Simulation summary

alpha-SnS (biaxial ε_∥ = -2.25%, (001) plane) was studied in HSE06, where its calculated energy gap equals 1.24 eV. Experiment gives unstrained SnS (Pnma) a band gap of 1.1 eV. Be2 S1 Se2 Zn1 [Cmc2_1] was studied in r2SCAN, where its calculated energy gap equals 3.66 eV. CsAuC2 [P4/mmm] was studied in SCAN, where its calculated energy gap equals 2.16 eV. ordered In0.25Al0.75P0.75As0.25 [Pmm2] (1.5 GPa) was studied in WC+SOC, where its calculated energy gap equals 1.21 eV.